DFT results

Pb$_{2}$GaNbO$_{6}$ (lead gallium niobium oxide) [R3] by hybrid DFT (HSE06) → theoretical least direct gap 4.00 eV, theoretical band gap with spin-orbit coupling 3.54 eV
weberite-type Ho$_{3}$O$_{7}$Ta by hybrid DFT (HSE06) (remark: 4f levels left out) → theoretical least direct gap 5.35 eV
ClF$_{2}$Si [P$\bar{1}$] by DFT (r2SCAN) → theoretical least direct gap 2.25 eV
cubic cesium lead trifluoride by hybrid DFT (HSE06) → theoretical least direct gap 3.71 eV
PbSO4 [P3221] by hybrid DFT (HSE06) → theoretical least direct gap 6.04 eV
Cu$_{3}$Ga$_{3}$Se$_{8}$Si [P$\bar{4}$] by DFT (r2SCAN) → theoretical least direct gap 1.21 eV
SnWO3F2 [P1] by hybrid DFT (HSE06) → theoretical least direct gap 3.63 eV
LiCuF$_{4}$ (lithium copper fluoride) [I4/mcm] by hybrid DFT (HSE06) → theoretical least direct gap 3.74 eV
K$_{2}$NbVO$_{6}$ (potassium niobium vanadium oxide) [Cm] by DFT (r2SCAN) → theoretical least direct gap 3.21 eV
sinoite (disilicon dinitride oxide) by hybrid DFT (HSE06) → theoretical least direct gap 6.68 eV
calcium thiocyanate [P$\bar{4}$2$_{1}$m] by hybrid DFT (HSE06) → theoretical least direct gap 4.39 eV
TlFeS$_{2}$ (thallium iron sulfide) [C2/m] by hybrid DFT (HSE06) → theoretical least direct gap 2.39 eV